First-principles data

| compound | system | method | remark | result |
|---|---|---|---|---|
| polar orthorhombic (Pca21) HfO2 with Y on 6.25% of the cation sites and compensating vacancies on 1.56% of the O sites | (111) film at -1% biaxial strain, one quasi-random Hf30Y2O63 cell, lowest unconstrained path found for polarization reversal in 32 formula units | HSE06 on r2SCAN+rVV10 geometries | - | calculated E_g (at the transition state) 5.3 eV |
| monoclinic P21/c Hf0.5Zr0.5O2 co-doped with La (12.5%) and Mo (6.25%) on the cation sublattice | σ = 0, single SQS configuration, Hf13Zr13La4Mo2O64 | HSE06 on r2SCAN+rVV10 geometries | not checked against measurements; the monoclinic phase is strongly distorted | calculated E_g (counting any defect levels) 3.3 eV |
| polar Pca2₁ phase of ZrO2 with 3.12 cat.% Ba and 3.12 cat.% W | zero stress, one Zr30BaWO64 SQS supercell, coherent switching path through the t-phase | HSE06 on r2SCAN+rVV10 geometries | - | calculated E_g (at the transition state) 4.2 eV |
| a parallel bilayer of GaSe-type AlS on HfS2 in AbC BccB stacking | sites lettered from the bottom, anions in capitals, strained to a common lattice | HSE06 on r2SCAN+rVV10 geometries | not checked against measurements | calculated E_g 1.7 eV |
| Ba-doped polar orthorhombic Hf0.5Zr0.5O2 (Pca2₁) with Ba on 3.12% of cation sites and charge-compensating vacancies on 1.56% of O sites | +2% biaxially strained (001) film, disorder represented by a single Zr16Hf15BaO63 SQS, concerted polarization flip, polar and spacer layers exchanging roles | HSE06 on r2SCAN+rVV10 geometries | - | calculated E_g (at the transition state) 5.2 eV |
| 180° wall with an (010) wall plane in the polar o-phase (Pca2_1) of ZrO2 | Pbca-like wall (tetragonal pattern reversed, polar layers in register), -3% biaxial strain across the polar axis | HSE06 on r2SCAN+rVV10 geometries | not checked against measurements | calculated E_g (with the walls, on the supercell's k-mesh) 5.4 eV; valence band maximum referenced to the monodomain VBM 0.00 eV |
| SnSe2-supported SnSSe layer (Se-Sn-S upward) in AbC BaC registry | stacking sequence read from the bottom up, capital letters denote anions, lattice-matched by strain | DFT-LDA | not checked against measurements | calculated E_g 0.5 eV |
| Sr:Hf0.5Zr0.5O2, tetragonal P42/nmc, 3.12% cation-site substitution with 1.56% compensating and 1.56% additional uncompensated O-site vacancies | σ = 0, single SQS configuration, Zr16Hf15SrO62 | DFT-LDA | not checked against measurements; the tetragonal cell is distorted, and is tetragonal only on average | calculated E_g (counting any defect levels) 1.1 eV |
| In+Lu co-substituted AlN in the zinc blende structure (cation site fractions: In 4.17%, Lu 4.17%) | σ = 0, single SQS configuration, Al44In2Lu2N48 | HSE06 on r2SCAN+rVV10 geometries | this method missed its lab check | calculated E_g (counting any defect levels) 4.3 eV |
| flat-constrained layered hexagonal Al0.75Sc0.25N with 2.08% As substitution on the anion sublattice | σ = 0, single SQS configuration, Al36Sc12N47As | HSE06 on r2SCAN+rVV10 geometries | this method missed its lab check | calculated E_g (counting any defect levels) 2.6 eV |
| layered hexagonal Al0.75Sc0.25N held planar, containing substitutional oxygen on 6.25% of anion sites compensated by vacancies on 2.08% of cation sites | -3% biaxial strain relative to the wurtzite phase's (0001) plane, one Al35Sc12N45O3 SQS cell | HSE06 on r2SCAN+rVV10 geometries | this method missed its lab check | calculated E_g (counting any defect levels) 3.2 eV |
| wurtzite Zn0.67Mg0.33O alloyed with Ca at 16.7% of the cation sites | σ = 0, single SQS configuration, Zn24Mg16Ca8O48 | HSE06 on r2SCAN+rVV10 geometries | this method missed its lab check | calculated E_g (counting any defect levels) 3.7 eV |
| perovskite (CaTiO3)_8 containing 2 Ca-site Nd and 2 Ti-site Al | single special quasirandom structure, fully relaxed (zero stress), SG Pm | DD-PBE0 on r2SCAN+rVV10 geometries | not checked against measurements; 4f levels left out | calculated E_g 3.8 eV |
| NaCl-type GaN with 16.7% Be and 16.7% Si substitution on the cation sublattice | σ = 0, single SQS configuration, Ga32Be8Si8N48 | HSE06 on r2SCAN+rVV10 geometries | this method missed its lab check | calculated E_g (counting any defect levels) 2.8 eV |
| GaN:Sr,Hf (8.33 and 8.33 cat%, respectively), layered hexagonal structure with the layers fixed flat | σ = 0, single SQS configuration, Ga40Sr4Hf4N48 | r2SCAN+rVV10 | the same calculation in HSE06 missed its lab check | calculated E_g (counting any defect levels) 1.5 eV |
| (La, P) co-doped rutile TiO2 with 1 La and 1 P on Ti sites in 16 formula units | lowest-energy configuration found, zero stress, space group P1 | GGA-PBEsol | not checked against measurements; the rutile cell is partly reconstructed; the rutile cell can't hold a distortion that may lower it | calculated E_g 2.2 eV |
| h-BN-like ZnO with 4.17% Ti and 4.17% compensating vacancies on the cation sublattice, constrained to be planar | σ = 0, single SQS configuration, Zn44Ti2O48 | DFT-LDA | the same calculation in HSE06 missed its lab check | calculated E_g (counting any defect levels) 1.2 eV |
| NaCl-type Al0.67Sc0.33N with 8.33% Ca and 8.33% Hf substitution on the cation sublattice | σ = 0, single SQS configuration, Al24Sc16Hf4Ca4N48 | r2SCAN+rVV10 | the same calculation in HSE06 missed its lab check | calculated E_g (counting any defect levels) 0.7 eV |
| polar orthorhombic (Pca21) ZrO2 with Sn on 6.25% of the cation sites | (111) film at 0% biaxial strain, one quasi-random Zr30Sn2O64 cell, lowest unconstrained path found for polarization reversal in 32 formula units | HSE06 on r2SCAN+rVV10 geometries | - | calculated E_g (at the transition state) 5.6 eV |
| a (111) superlattice of perovskite SrZrO3 and BaZrO3 | 1 and 1 cation planes in turn, stress-free, space group Pmn21 | HSE06 on r2SCAN+rVV10 geometries | not checked against measurements | calculated E_g 5.1 eV |
| superlattice built from repeated rutile TiO2/GeO2 (101) bilayers | P21/c symmetry, alternating blocks of 3 and 1 cation planes, mechanically free | GGA-PBEsol | not checked against measurements | calculated E_g 1.9 eV |
| ZrO2 + 12.5 at.% Pr (cation basis), orthorhombic Pbca, antipolar, with 3.12% of O sites empty to balance the dopant charge | σ = 0, single SQS configuration, Zr28Pr4O62 | GGA-PBEsol | not checked against measurements; 4f levels left out | calculated E_g (counting any defect levels) 3.6 eV |
| stack of two MoSSe monolayers with opposing dipoles (Se-Mo-S/S-Mo-Se) in the AbA BcB arrangement | strain: -4% biaxial, stacking order: bottom → top, anions: uppercase | rev-vdW-DF2 | not checked against measurements | calculated E_g 1.1 eV |
| Hf0.5Zr0.5O2 + 12.5 at.% Ga (cation basis), orthorhombic Pbca, antipolar, with 3.12% of O sites empty to balance the dopant charge | on a (001) polar-phase template at 0% epitaxial strain, in its own energetically favored orientation, one Hf14Zr14Ga4O62 quasirandom configuration | HSE06 on r2SCAN+rVV10 geometries | not checked against measurements | calculated E_g (counting any defect levels) 5.5 eV |